First-principles data

| compound | space group | case | method | remark | result |
|---|---|---|---|---|---|
| W2MoGe2Si4 | Cm | Ge-site Ga (Ga(Ge)) (next to 1 Mo, 5 Si and 4 W), substituted fraction x = 1/6 | WC | doubtful: it includes the strain energy of another functional's geometry | substitution energy E_sub -0.14 eV |
| SiC3 | P-4m2 | - | MEAM (force field) | - | G_Hill 224.5 GPa; E_Hill 474.9 GPa; polycrystalline Poisson's ratio ν (Hill average) 0.058; longitudinal wave velocity of the polycrystalline aggregate 11.19 km/s; aggregate shear-wave velocity VS 7.665 km/s; Debye temperature ΘD from the average sound velocity 1302 K |
| Si3GeC2O2S2 | P1 | - | MACE-MPA-0 (machine-learned potential) | - | G_Hill 35.41 GPa; E_Hill 83.90 GPa; frequency of the highest optical mode at Γ in the computed cell 846.4 cm^-1; mixing energy relative to Ge2COS and Si2COS in the Cc structure -4.521 meV/atom; polycrystalline Poisson's ratio ν (Hill average) 0.185; longitudinal wave velocity of the polycrystalline aggregate 5.752 km/s |
| TiTaAlC | P-3m1 | (11-20)-oriented surface, 4.6 Å thick layer | DFT-PBE | - | specific surface energy 2.58 J m-2 |
| gold (Au) | Im-3m | (110)-oriented surface, 7.0 Å thick layer | AM05 | - | DOS within ~0.2 eV of EF 0.325 states/eV per atom |
| SrZn2AsSb | P3m1 | - | PBE+D3(BJ) | - | DOS within ~0.4 eV of EF 0.053 states/eV per atom |
| rutile germania | - | neutral F interstitial (F(i)), 24-site supercell, μ_Ge at the Ge-rich limit | DFT-PBE | - | formation enthalpy 3.21 eV |
| scheelite-type CaZnF4 | - | (001)-oriented surface, 5.6 Å thick layer | DFT (LDA) | - | CBM depth below vacuum 3.71 eV |